First-principles data

## SrTi15C12O6 in P-31m, (0001) surface
r2SCAN results
γ_surf: 0.90 J m-2

## ordered NiGe0.5Si0.5 in P2_1/m
r2SCAN results
bulk modulus: 163 GPa